H-terminated Ge(111) (one H per surface Ge atom), etch step (*Ge)GeH2Cl → *GeCl + GeH2(g) (GeH2 leaving), A$_{cell}$ = 1.25 nm² / r2SCAN+rVV10 (remark: the saddle covers only part of the step) / zero-point correction to the activation barrier -0.06 eV
otherwise clean InN(11$\bar{2}$0) surface, reaction NH2* → NH* + H* (decomposition of an adsorbed fragment; the group's H moves to a surface N atom that is three or more bonds from its site, and its N atom bonds to a surface In atom that is two bonds from its site) at two bonded surface atoms (In-NH2 and N-H), in-plane supercell area 1.40 nm² / r2SCAN+rVV10 / zero-point correction to the activation barrier -0.13 eV / zero-point correction to the reaction energy -0.02 eV